r2SCAN+rVV10 predicts that the reaction MoCl5 → MoCl4* + Cl* at a full inhibitor layer of isopropanol (bound by iPrOH → C3H7O* + ½ H2; 5.0 per nm²) on TiN(100) (clean surface) (1.78 nm² cell) (remark: not checked against measurements; a product has no bond to the surface, and might desorb) has a reaction energy with the products still adsorbed, referenced to the separated reactants of -2.33 eV.

transition-state theory on rev-vdW-DF2//r2SCAN+rVV10 predicts that the reaction [C4H9S]* + Zr(NMe2)4 → NMe2* + [C4H9S]Zr(NMe2)3 (Zr(NMe2)4 = tetrakis(dimethylamido)zirconium) at a full inhibitor layer of butanethiol (bound by BuSH → C4H9S* + ½ H2; 6.1 per nm²), less one molecule per cell, on bare tungsten(110) (1.48 nm² cell, gas at 10 Pa) (remark: not checked against measurements; from a constrained structure, not a true saddle; the reference layer relaxed to a lower form; with estimated vibrations) has a log10 of the rate constant from the adsorbed state in s⁻¹ at 250 °C of -44.5.

transition-state theory on optB88-vdW//r2SCAN+rVV10 gives the reaction O-[C10H23Si]* + HfCp(NMe2)3 → O-Hf(C5H5)(NMe2)2* + [C10H23Si]NMe2 (HfCp(NMe2)3 = (cyclopentadienyl)tris(dimethylamido)hafnium) at a full inhibitor layer of (dimethylamino)dimethyl(octyl)silane (bound by SiMe2(nOct)(NMe2) + H* → SiC10H23* + C2H7N; 2.8 per nm²) on a-SiO2 (4.1 OH/nm²) (1.45 nm² cell, gas at 10 Pa) (remark: not checked against measurements; a higher saddle may lie on the way; a spectator ligand has slipped on or left its metal; an unconfirmed saddle; one patch of a glass that a learned potential made; the separated products may be too high; the slab has a lower form; with estimated vibrations) a log10(r_net / s⁻¹) per site at 150 °C, competing reactions neglected of -36.3, a log10(r_net / s⁻¹) per site at 250 °C, competing reactions neglected of -29.6 and a log10(r_net / s⁻¹) per site at 350 °C, competing reactions neglected of -25.6.

rev-vdW-DF2//r2SCAN+rVV10 gives the reaction MoH2(C5H5)* + H2 → MoH3* + CpH on amorphous Si3N4 with 4.3 NH2 and 4.3 NH per nm², carrying the product of N-H* + MoCp2H2 → N-MoH2(C5H5)* + CpH (1.16 nm² cell) (remark: not checked against measurements; a lower path may exist; includes a rearrangement of the surface; its edge-sharing tetrahedra may be unusually reactive; one patch of a glass that a learned potential made; the slab has a lower form) an ETS − EIS, with the adsorbed state as initial state (IS) of 0.56 eV.

rev-vdW-DF2//r2SCAN+rVV10 gives the reaction SiH3(nBu) → SiH2(nBu)* + H* (with one of the surface's OH pulled off it and onto the Si in the product's settled form, so that the unit has no bond to the surface; SiH3(nBu) = butylsilane) on a-HfO2 (6.7 OH/nm²) (1.19 nm² cell) (remark: not checked against measurements; a product has no bond to the surface, and might desorb; one patch of a glass that a learned potential made) a ΔE, separated reactants → adsorbed products, annealed surface of -0.12 eV.

optB88-vdW//r2SCAN+rVV10 gives the reaction NiCp2 → C10H9Ni* + H* (by C-H scission; NiCp2 = bis(cyclopentadienyl)nickel) at a full inhibitor layer of aniline (bound by aniline → C6H6N* + ½ H2; 1.9 per nm²), less one molecule per cell, on bare ruthenium(0001) (1.57 nm² cell) (remark: not checked against measurements; a higher saddle may lie on the way) an apparent activation energy relative to the separated reactants of -2.62 eV, an ETS − EIS, with the adsorbed state as initial state (IS) of 0.34 eV and a TS energy on the inhibited surface relative to that on the uninhibited surface, each at its best site of 0.61 eV.

optB88-vdW//r2SCAN+rVV10 gives hydridodimethylaluminium adsorbed on a full inhibitor layer of butanethiol (bound by BuSH → C4H9S* + ½ H2; 6.1 per nm²), less one molecule per cell, on bare Cu(111) (1.48 nm² cell) (remark: not checked against measurements) an energy of molecular adsorption, with negative values meaning bound of -1.40 eV.

transition-state theory on optB88-vdW//r2SCAN+rVV10 predicts that H2 adsorbed on a full inhibitor layer of acetic acid (bound by AcOH + OH* → C2H3O2* + H2O; 4.1 per nm²) on a-MoO3 surface (4.1 OH nm⁻²) representing the native oxide of molybdenum (1.46 nm² cell, gas at 10 Pa) (remark: r2SCAN+rVV10 missed its lab check on layers' densities and losses; one patch of a glass that a learned potential made; the reference surface relaxed to a lower form) has a common logarithm of the fraction of sites occupied by the intact molecule at equilibrium at 250 °C, disregarding reactions of -7.5.